First-principles data

We ran r2SCAN on a (100)-oriented surface of Pd6CuAl2 intermetallic (Fmmm, #69) (8.0 Å thick layer) and found that its computed band gap Eg is 0.0 eV. We ran PBEsol on the (100) surface of In2Ga2AlSb5 (I-4m2) (4.4 Å film) and found that its computed band gap Eg is 0.9 eV. When F4 K2 O2 Os1 (C2/m, #12) is calculated with HSE06, the computed band gap Eg is 3.2 eV. When a (101)-oriented surface of cesium ruthenium arsenide CsRu2As2 (I4/mmm, #139) (15.5 Å thick layer) is calculated with HSE06, the computed band gap Eg is 0.0 eV. We ran HSE06+D3(BJ) on Se3 Sn2 Ta1 Te5 V1 (Pm, #6) and found that its computed band gap Eg is 0.0 eV. When the thallium zirconium selenide Tl2ZrSe3 (P21/m, #11) is calculated with HSE03, the computed band gap Eg is 1.0 eV. When a (101)-oriented surface of Zr4CuGa intermetallic (P4/mcc, #124) (6.1 Å thick layer) is calculated with HSEsol, the computed band gap Eg is 0.0 eV. We ran HSE06 on the (100) surface of BaZnO2 (Pna21) (12.6 Å film) and found that its computed band gap Eg is 3.0 eV. When Ga2 Mg1 S2 Te2 (P1, #1) is calculated with HSE12s, the computed band gap Eg is 2.7 eV. When La6 N1 O5 (C2/m, #12) is calculated with HSE06, the computed band gap Eg is 0.0 eV. We ran LDA on a (110)-oriented surface of scandium sulfide Sc6S5 (C2/m, #12) (15.5 Å thick layer) and found that its computed band gap Eg is 0.0 eV. When a (0001)-oriented surface of Ag3Zn3Al intermetallic (P63/m, #176) (8.9 Å thick layer) is calculated with HSE06, the computed band gap Eg is 0.0 eV. We ran HSE06 on a (11-20)-oriented surface of scandium bismuth telluride Sc2BiTe (R-3m, #166) (4.2 Å thick layer) and found that its computed band gap Eg is 0.0 eV. When a (10-11)-oriented surface of magnesium hafnium oxide MgHfO3 (R-3, #148) (13.1 Å thick layer) is calculated with r2SCAN+D3(BJ), the computed band gap Eg is 4.3 eV. We ran BEEF-vdW on NbCo2Ga intermetallic (Fm-3m, #225) and found that its computed band gap Eg is 0.0 eV. When a (100)-oriented surface of strontium palladium silver arsenide SrPdAgAs2 (P4/nmm, #129) (8.8 Å thick layer) is calculated with HSE06, the computed band gap Eg is 0.0 eV. When Cu5Al2 intermetallic (R-3m, #166) is calculated with r2SCAN+rVV10, the computed band gap Eg is 0.0 eV. When a (101)-oriented surface of Cd2 Ge1 Se4 (I-42m, #121) (21.0 Å thick layer) is calculated with r2SCAN, the computed band gap Eg is 1.8 eV. When the gold aluminum sulfide AuAlS2 (C2/c, #15) is calculated with HSE06, the computed band gap Eg is 1.5 eV. When a two-dimensional structure of In8 S2 Se5 Te1 (Pm, #6) (2 layers thick) is calculated with HISS, the computed band gap Eg is 2.1 eV. When Sr3Bi2 intermetallic (P-3m1, #164) is calculated with HSE06, the computed band gap Eg is 0.6 eV. We ran TM on LaAuCuPt intermetallic (Cmc21, #36) and found that its computed band gap Eg is 0.0 eV. When the barium yttrium oxide Ba2Y2O5 (C2/m, #12) is calculated with HSE06, the computed band gap Eg is 4.3 eV. When a (010)-oriented surface of ScTa2Ru intermetallic (Immm, #71) (9.0 Å thick layer) is calculated with v2-sregTM, the computed band gap Eg is 0.0 eV.